First-principles data

Q: What does HSE06-D3(BJ)//r2SCAN+rVV10 give for the reaction O-Zr(NEtMe)3* + H → O-Zr(NEtMe)2(NMeCHMe)* + H2 (hydrogen abstraction by a radical; following O-H* + Zr(NEtMe)4 → O-Zr(NEtMe)3* + HNEtMe; the grafted Zr is bonded to one O and one OH of the surface) on α-cristobalite SiO₂(101) with a single-silanol density of 4.9 nm⁻² (1.63 nm² cell) (remark: the saddle may be that of another motion)?
A: The computed gap of the thin slab with its surface states (at the transition state) is 3.19 eV.

Task: estimate the HSE06-D3(BJ)//r2SCAN+rVV10 result for the reaction H2S → SH* + H* (dissociative adsorption) on clean monoclinic HfO₂(1̄11) (1.31 nm² cell).
Answer: computed gap of the thin slab with its surface states (before the step) 5.62 eV, highest occupied level of the slab (before the step, relative to vacuum) -7.55 eV, lowest unoccupied level of the slab (before the step, relative to vacuum) -1.94 eV, computed gap of the thin slab with its surface states (at the transition state) 5.59 eV and computed gap of the thin slab with its surface states (with the products adsorbed) 4.27 eV